Simulation summary

crystal; space group; case; theory; remark; energy of substitution [eV]
Pb2STe; P1; P substituting for S (site 2 of 3), 1 in 6; SevenNet-l3i5 (machine-learned potential); -; 1.1
triclinic Cd5S4Se2Zn; P1; Cl atom occupying a S lattice site (site 1 of 4), 1 out of 8; PET-OMat-S (machine-learned potential); -; 0.0
orthorhombic N4Ti2Zr; Cmcm; Sb atom occupying a Ti lattice site, 1 out of 12; MACE-MPA-0 (machine-learned potential); -; 5.1
monoclinic Fe2Nb8PdSb4; C2; Hf atom occupying a Nb lattice site, 1 out of 16; PET-OMAD-S (machine-learned potential); doubtful; -0.3
AlCNb2 MAX phase; P6_3/mmc; Pd atom occupying a Nb lattice site, 1 out of 16; DFT-PBEsol; -; 2.1
monoclinic AuPd8Y3; Cm; Ag atom occupying a Pd lattice site (site 4 of 4), 1 out of 24; PET-MAD-S 1.6 (machine-learned potential); -; 0.7
tetragonal Hf2Pt9Zn; P4/mmm; Au atom occupying a Pt lattice site (site 2 of 4), 1 out of 18; OFR2; doubtful: it includes the strain energy of another functional's geometry; 0.7
monoclinic GeSi2; P2/m; Sn atom occupying a Si lattice site (next to 2 Ge and 2 Si), 1 out of 16; DFT (LDA); doubtful: it includes the strain energy of another functional's geometry; 0.6
hexagonal GaTe; P63/mmc; Ge substituting for Te, 1 in 16; MACE-MPA-0+D3(BJ) (machine-learned potential); -; 1.5
orthorhombic CuSn8Y4; Pmm2; Sc atom occupying an Y lattice site (site 3 of 4), 1 out of 8; PET-OMat-S (machine-learned potential); -; 0.5
orthorhombic tungsten diphosphide (WP2); Cmc2_1; Pb atom occupying a W lattice site, 1 out of 12; DFT-HSE06; -; 6.0
tetragonal CuNiTi4; P4/mmm; Zn atom occupying a Ni lattice site, 1 out of 4; r²SCAN+rVV10; -; 0.5